Computed values

Formula, Space group, Functional, Energy of mixing from SiO2 and GeO2 in the Fd-3m structure [meV/atom]
SiGeO4, F-43m, SevenNet-0 (machine-learned potential), 2.058